Simulation summary

## monoclinic hafnium oxide, (N_i + Ta_Hf) complex, charge 0, on the O site with 3 Hf at 2.04 to 2.14 Å, atom: N with 1 O at 1.49 Å, 1 Ta at 2.04 Å and 2 Hf at 2.16 to 2.22 Å, part of the defect
r²SCAN ΔSCF results
remark: such values missed their lab check
ΔEB(N 1s) relative to N_O (q = -1): 2.73 eV
N 1s initial-state CLS vs. N_O (q = -1): 2.49 eV
core-hole screening contribution to the N 1s binding-energy shift with respect to substitutional N_O with charge -1: 0.24 eV

## bare Co(0001), O atom (bonded to C, and to 3 Co of the surface) of intact adsorbed butanal, coverage 1.19 per nm²
r²SCAN ΔSCF on r²SCAN+rVV10 geometries results
remark: not checked against measurements
core-level O 1s binding-energy shift (relative to O bonded to C in gaseous butanal, after adding the adsorbate-free surface's work function): -1.86 eV
initial-state part of the O 1s shift (relative to O bonded to C in gaseous butanal, after adding the adsorbate-free surface's work function): 2.35 eV
final-state (screening) part of the O 1s shift (relative to O bonded to C in gaseous butanal, after adding the adsorbate-free surface's work function): -4.21 eV

## amorphous InGaZnO_x (In/Ga/Zn molar ratio 1/1/2), Zn atom (neighbours O at 1.96 and 2.01 Å; H at 1.63 Å; nearest metal Zn at 2.64 Å; 1.63 Å from the defect) at an O vacancy with one H 2.1 Å away (charge 0; as H on metal; the missing O was bonded to 1 In, 1 Ga and 2 Zn; the metals nearest to the vacant site are Zn at 1.6 Å, Zn at 1.9 Å, In at 2.2 Å, Ga at 3.0 Å and Ga at 3.5 Å)
HSE06 on r²SCAN geometries results
remark: a learned potential made the glass; it may ionize in a larger cell; this form is never the stable one in HSE06
integrated s spin density within the atom's PAW sphere: 0.042 electrons
l = 1 projected spin population in the atom's PAW augmentation sphere: 0.066 electrons
on-site d spin population (PAW sphere): 0.007 electrons

## K interstitial in a-TeO2, q = +1, midgap Fermi level, mean over the most stable site in each supercell
DD-PBE0 on r²SCAN geometries results
remark: not checked against measurements; a learned potential made the glass
insertion energy relative to an isolated K atom: -2.96 eV

## amorphous InGaZnO_x (In/Ga/Zn molar ratio 5/1/3), Ga atom (with a share of the trapped electrons; neighbours O at 1.95, 1.98, 2.05 and 2.15 Å; nearest metal Zn at 2.75 Å; 1.56 Å from the defect) at an O vacancy with one H 3.0 Å away (charge -1; as H on metal; the missing O was bonded to 1 Ga and 2 Zn; the metals nearest to the vacant site are Ga at 1.6 Å, Zn at 1.7 Å, Zn at 2.0 Å, Zn at 3.0 Å and Zn at 3.2 Å)
HSE06 ΔSCF on r²SCAN geometries results
remark: not checked against measurements; a learned potential made the glass; it may ionize in a larger cell; metals trap two of the electrons, and in HSE06 such forms are almost never as stable as charge +1; without the cell's charged background, about 0.2 eV higher per unit of positive charge
ΔEB(Ga 2p) with respect to the pristine-film Ga average: -0.19 eV

## hexagonal lanthanum oxide in #164, (V_O + N_O) complex, charge 0, spin 1/2, on the O site with 6 La at a mean 2.73 Å and the O site with 4 La at a mean 2.39 Å, about Cs symmetry, nucleus: La with 6 O at 2.30 to 2.73 Å, with the most spin
DD-PBE0 on HSE06 geometries results
Voronoi spin population of the atom: 0.133 electrons

## amorphous In-Ga-Zn oxide (In:Ga:Zn = 1:2:1), O atom (of a hydroxyl; neighbours Zn at 1.98 Å (which has 4 O), Zn at 2.07 Å (4 O); H at 0.974 Å; 0.97 Å from the defect) at interstitial H (charge -1; as a hydroxyl; nearest metals Zn at 2.5 Å, Zn at 2.5 Å, Ga at 2.6 Å, Ga at 2.6 Å and Ga at 2.9 Å)
r2SCAN results
remark: not checked against measurements; a learned potential made the glass; metals trap two of the electrons, and in HSE06 such forms are almost never as stable as charge +1; includes a lasting rearrangement of the glass; without the cell's charged background, about 0.2 eV higher per unit of positive charge; with the core hole its sign may differ
initial-state O 1s core-level shift (CLS) from the mean O binding energy in the defect-free film: 0.04 eV
O 1s binding energy shift without final-state effects, relative to the same atom in the absence of the defect: 0.12 eV

## zinc-blende Si0.5Ge0.5, Ru_Si, 0 charge state in the ordered alloy
r2SCAN results
remark: metastable, as the same atoms form a lower defect
mean Bader charge on 4 Ge atoms at 2.4 Å from the defect centre: -0.14 e
mean Bader charge on 12 Si atoms at 3.9 Å from the defect centre: 0.33 e

## Mn substituting for Al at the coincidence interface of Al3Sc(111) with two sheets of graphene, substituting on the most open Al site, one solute atom per 0.87 nm², matched at 3:16 surface cells, rotated by 30°, graphene strained by 1.8% and 1.8%
r²SCAN+rVV10 results
remark: not checked against measurements; an idealized interface, with no sites tried inside the graphene
segregation energy E_seg (zero: solute substituting in bulk Al3Sc, negative: bound): 0.39 eV

## α-cristobalite SiO2(101) surface with 4.9 single silanol groups per nm², band of the O-H stretch of hydrogen-bonded OH bonded to Hf and Si (one mode per cell) at the reacting site before the step O-HfCl3* + H2O2 → O-HfCl2(OOH)* + HCl (earlier: HfCl4 binds at O-H and loses Cl as HCl), cell area 1.6 nm²
PBEsol results
remark: not checked against measurements
IR intensity per cell from the dynamic dipole normal to the surface: 2.2 km/mol

## Dy-doped wurtzite AlN with Dy on 25% of cation sites, unstressed, one Al36Dy12N48 SQS, +P to −P along the lowest unconstrained path located, 48 f.u. switched
HSE06 on r²SCAN+rVV10 geometries results
remark: not checked against measurements
polarization reversal barrier: 55.2 meV per formula unit

## silicon, (S_Si + Au_Si) complex, spin-polarized, total moment 2 μB at charge state +1 and 1 μB at charge state 0
DD-r²SCAN results
remark: the spin is unsure
trap level Et − Ev (+/0): 0.52 eV
trap depth Ec − Et (+/0): 0.63 eV